{"formula": "Ag₂As₄Fe₃Hf", "sg": "Pm", "xc": "r2SCAN+rVV10", "volume per atom [A^3/atom]": 16.6}
{"formula": "CsSr4YAs4", "sg": "P21/c", "xc": "r2SCAN+rVV10", "volume per atom [A^3/atom]": 32.7}
{"formula": "KAl2SbO6", "sg": "C2/m", "xc": "r²SCAN", "volume per atom [A^3/atom]": 14.3}
{"formula": "CO₆Zr₂", "sg": "P1̄", "xc": "r2SCAN+rVV10", "volume per atom [A^3/atom]": 12.4}
{"formula": "HfO₅Zn₃", "sg": "Pca2₁", "xc": "r²SCAN", "volume per atom [A^3/atom]": 11.4}
{"formula": "NiPdF4", "sg": "P21/c", "xc": "r²SCAN", "volume per atom [A^3/atom]": 11.3}
{"formula": "Fe₃O₅", "sg": "P2₁/c", "xc": "r2SCAN+U", "volume per atom [A^3/atom]": 12.5}
{"formula": "CuOSi", "sg": "C2", "xc": "r²SCAN", "volume per atom [A^3/atom]": 14.4}